crystal, theory, remark, harmonic specific heat at 100 K [J/g·K], harmonic specific heat at 150 K [J/g·K], harmonic specific heat at 200 K [J/g·K], harmonic specific heat at 250 K [J/g·K], harmonic specific heat at 300 K [J/g·K], harmonic specific heat at 400 K [J/g·K]
non-crystalline 75PbO–25Ga₂O₃ (mol%), r²SCAN+rVV10, a learned potential made the glass, 0.148, 0.192, 0.224, 0.247, 0.264, 0.284